{"compound": "MgPbGeSnSe4", "space_group": "Imma", "method": "PET-OMat-S (machine-learned potential)", "remark": "doubtful: the cell and its end members may not have kept one structure", "ΔH_mix relative to MgPb2SnSe4 (Cmmm) and MgGe2SnSe4 (Cmmm) [meV/atom]": 19.84}